Within r2SCAN+rVV10, the etch step Br2(g) → Br (held as an anion, near the surface but with no covalent bond to it) + Br (on its neighbour Si and the site's own Si), with the surface's Si-Si (the named bond) parted (the first reaction of Br2 near the Si-Si back bond of (*Si)2SiBr2; once the site has reacted with 1 Br2) on Si(100)-(2×1), with one Br on each dimer atom (1.18 nm² cell) (remark: includes the strain of a crowded layer; one ligand starts as a bridge to another atom) is found to have a zero-point energy correction to the activation barrier, relative to the adsorbed state of -0.02 eV, a difference in zero-point vibrational energy between the transition state and the separated reactants of -0.01 eV, a ZPE correction to the adsorption energy before reaction of 0.01 eV and a zero-point correction to ΔEr, infinitely separated reactants to product of 0.02 eV.
The reaction PH3(g) → PH2* + H* (dissociative adsorption; PH2 goes to the Ga atom and H to the P atom) at two bonded surface atoms (bare Ga and bare P) on In0.5Ga0.5P(110) surface without adsorbates (surface cell area 1.36 nm²) was studied in r2SCAN+rVV10 (remark: one random arrangement of the alloy), where its ΔZPE‡ (transition state minus adsorbed state) equals -0.11 eV, its change in the transition-state energy on including ZPE, versus separated reactants equals -0.04 eV, its ZPE correction to the adsorption energy of the unreacted adsorbed state equals 0.07 eV and its change in the product's energy relative to the separated reactants on including ZPE equals 0.04 eV.
The etch step *Hf + *OH + HCl(g) → *Hf-Cl + H2O(g) (HCl turning OH into H2O) on aminated monoclinic HfO2 (001), bearing 3.8 bridging NH2 per nm² and 3.8 bridging OH per nm² (surface unit cell of 1.06 nm²) was studied in r2SCAN+rVV10 (remark: the surface is metastable, as it has a lower form), where its zero-point energy correction to the activation barrier, relative to the adsorbed state equals -0.05 eV, its difference in zero-point vibrational energy between the transition state and the separated reactants equals 0.00 eV and its ZPE correction to the adsorption energy before reaction equals 0.05 eV.
The etch step (*O)2SiF2 + HF(g) + H2O(g) → (*O)SiF3 + *OH + H2O(g) (HF breaking the Si-O back bond, with H2O as the proton's relay) on amorphous SiO2 with 4.1 OH per nm² (at a site where one Si atom starts bonded to F at 1.58, F at 1.58, O at 1.59, O at 1.61 Å, 1.45 nm² cell) was studied in r2SCAN+rVV10 (remark: one patch of a glass that a learned potential made; one site of one small amorphous model; the reference surface relaxed to a lower form; the surface is metastable, as it has a lower form), where its zero-point energy correction to the activation barrier, relative to the adsorbed state equals 0.00 eV, its difference in zero-point vibrational energy between the transition state and the separated reactants equals 0.16 eV, its zero-point vibrational energy correction to the coadsorption energy of both reactants before reaction equals 0.17 eV and its zero-point vibrational energy correction to the overall reaction energy, separated reactants to separated products equals 0.08 eV.
Within r2SCAN+rVV10, the etch step HF(g) → F (on 1 Al) + H (on 3 Al) (HF breaking its H-F bond) on clean Al(111) (surface unit cell of 1.10 nm²) is found to have a zero-point energy correction to the activation barrier, relative to the adsorbed state of -0.13 eV, a difference in zero-point vibrational energy between the transition state and the separated reactants of -0.11 eV, a ZPE correction to the adsorption energy before reaction of 0.01 eV and a zero-point correction to ΔEr, infinitely separated reactants to product of -0.05 eV.
Within r2SCAN+rVV10, the reaction CH3* + H* → CH4(g) (recombinative desorption) at neighbouring atoms of two dimers in one row (Si-CH3 and Ge-H) on H-terminated Si(001)-(2×1) except at the reaction site (surface cell area 2.36 nm²) is found to have a change in activation barrier due to zero-point energy of -0.11 eV.
Within r2SCAN+rVV10, the reaction H* + H* → H2(g) (recombinative desorption) at the two atoms of one dimer (Si-H and Si-H) on H-covered Si0.25Ge0.75(001)-2×1 (2.51 nm² cell) (remark: one random arrangement of the alloy) is found to have a change in activation barrier due to zero-point energy of -0.10 eV and a change in zero-point energy on reaction to the separated products of -0.16 eV.
The ligand transfer F* + SiCl(CH3)3 → Cl* + SiF(CH3)3, which hands Cl to a top Zn atom (originally bonded to 4 F and 1 O) on fluorinated wurtzite ZnO(10-10) with 11.9 F/nm² (surface unit cell of 1.34 nm²) was studied in r2SCAN+rVV10 (remark: the surface is metastable, as it has a lower form), where its zero-point energy correction to the activation barrier, relative to the adsorbed state equals -0.01 eV, its difference in zero-point vibrational energy between the transition state and the separated reactants equals -0.01 eV, its ZPE correction to the adsorption energy before reaction equals 0 eV and its zero-point vibrational energy correction to the overall reaction energy, separated reactants to separated products equals 0.01 eV.
The ligand transfer F* + Hhfac → hfac* + HF, which hands hfac to the added Zr atom (originally bonded to 6 F) on β-ZrF4(100) with one added ZrF4 unit (1.54 nm² cell) was studied in r2SCAN+rVV10 (remark: the saddle may be that of another motion), where its zero-point energy correction to the activation barrier, relative to the adsorbed state equals -0.06 eV and its difference in zero-point vibrational energy between the transition state and the separated reactants equals -0.04 eV.
Within r2SCAN+rVV10, the etch step *MoO2Cl + *Cl → MoO2Cl2(g) (the Mo is an adatom, and takes Cl from the terrace) on Mo(110) with a terrace Cl coverage of 3.6 nm⁻² (surface unit cell of 1.12 nm²) is found to have a change in zero-point energy from initial state to transition state of -0.01 eV and a zero-point vibrational energy correction to the reaction energy, final state the separated products of 0.00 eV.
Within r2SCAN+rVV10, the reaction Ga(CH3)3(g) → Ga(CH3)2* + CH3* (dissociative adsorption; Ga(CH3)2 goes to the N rest atom and CH3 to the Ga adatom) at an adatom and the nearest rest atom (bare Ga and bare N) on clean (2×2)-reconstructed GaN(000-1) with gallium adatoms (surface cell area 1.05 nm²) is found to have a ΔZPE‡ (transition state minus adsorbed state) of 0.00 eV, a change in the transition-state energy on including ZPE, versus separated reactants of -0.01 eV, a ZPE correction to the adsorption energy of the unreacted adsorbed state of 0.00 eV and a change in the product's energy relative to the separated reactants on including ZPE of 0.02 eV.
The reaction Cl* + H* → HCl(g) (recombinative desorption) at the two atoms of one dimer (C-Cl and C-H) on otherwise H-covered diamond(001)-2×1 (surface cell area 1.01 nm²) was studied in r2SCAN+rVV10 (remark: the saddle covers only part of the step), where its change in activation barrier due to zero-point energy equals -0.10 eV.
Within r2SCAN+rVV10, the ligand transfer O* + SOCl2 → O-SOCl* + Cl*, which hands Cl to a top Zr atom (originally bonded to 6 O) on clean m-ZrO2(-111) (surface unit cell of 1.33 nm²) is found to have a zero-point energy correction to the activation barrier, relative to the adsorbed state of 0.00 eV, a difference in zero-point vibrational energy between the transition state and the separated reactants of 0.03 eV and a ZPE correction to the adsorption energy before reaction of 0.03 eV.
The etch step (*N)3Si(NH2) + HF(g) → (*N)3SiF + NH3(g) (HF replacing NH2) on a-Si3N4 surface at coverages of 4.3 nm⁻² for NH2 and 4.3 nm⁻² for NH (reaction site: Si, initial bonds to N: 1.73, 1.73, 1.79 and 1.79 Å, bond broken: 1.73 Å, cell area: 1.16 nm²) was studied in r2SCAN+rVV10 (remark: one patch of a glass that a learned potential made; one site of one small amorphous model; the surface is metastable, as it has a lower form), where its ΔZPE‡ (relative to the adsorbed state) equals 0.05 eV, its transition-state ZPVE relative to that of the separated reactants equals 0.11 eV and its zero-point energy correction to the adsorption energy prior to reaction equals 0.07 eV.
Within r2SCAN+rVV10, the reaction N-AlCl2* + H → N-AlCl* + HCl (ligand's removal by a hydrogen atom; following N-H* + AlCl3 → N-AlCl2* + HCl; the grafted Al is bonded to one N and two NH2 of the surface) on AlN(10-10) fully covered by NH2 on the top Al sites and H on the top N sites, one per site (surface cell area 0.93 nm²) is found to have a ΔZPE‡ (transition state minus adsorbed state) of 0.06 eV, a change in the transition-state energy on including ZPE, versus separated reactants of 0.11 eV, a ZPE correction to the adsorption energy of the unreacted adsorbed state of 0.04 eV and a zero-point vibrational energy (ZPVE) correction to the reaction energy between separated reactants and separated products of 0.13 eV.
Within r2SCAN+rVV10, the reaction PH2* → PH* + H* (decomposition of an adsorbed fragment; the group's H moves to a surface Si atom that is two bonds from its site, and its P atom bonds to a surface Si atom that is bonded to its site) at the two atoms of one dimer (Si-PH2 and Si-H) on otherwise clean Si(001)-2×1 with one P atom in the nearest like top site not bonded to the site (surface cell area 2.36 nm²) (remark: a bare dimer is flat rather than buckled in some state; a structure isn't fully relaxed; its electronic state is in doubt) is found to have a change in activation barrier due to zero-point energy of -0.11 eV.